Simulation summary

Compound & Space group & Case & Functional & Remark & Highest zone-center phonon frequency [cm⁻¹] \\
\hline
SiH3I & Pmn21 & on the lattice of SiH3Br & r²SCAN+D3(BJ) & without LO-TO splitting & 2274 \\
monoclinic K$_2$LaYO$_4$ & P2/m & - & r²SCAN+D3(BJ) & without LO-TO splitting & 492 \\
Au2AsPS8 & C2 & - & r2SCAN & without LO-TO splitting & 543 \\
tetragonal TiNbZn$_2$ & P4/mmm & +1% uniaxial strain along [100] & r2SCAN & without LO-TO splitting & 292 \\
rhombohedral Mg$_2$LaTaSe$_6$ & R$\bar{3}$ & - & GAM & without LO-TO splitting & 218 \\
hexagonal W$_2$N & P6$_3$/mmc & - & HSE06 & without LO-TO splitting & 603 \\
trigonal Na$_2$CdSTe & P3m1 & +1.12% shear strain between [1-100] and [0001] & MACE-MPA-0 (machine-learned potential) & without LO-TO splitting & 229 \\
rhombohedral CdPb$_3$Se$_3$Te & R3m & - & HSE06 & without LO-TO splitting & 171 \\
orthorhombic PbCd$_2$Te$_3$ & Imm2 & - & r2SCAN & without LO-TO splitting & 143 \\
inverse perovskite Sr$_3$SnO & - & - & PBEsol & without LO-TO splitting & 248 \\
trigonal In$_2$Ga$_2$AsSb$_3$ & P3m1 & - & r2SCAN & without LO-TO splitting & 219 \\
Hf2Ge & I4/mcm & -3% biaxial strain in the (001) plane & rev-vdW-DF2 & without LO-TO splitting & 256 \\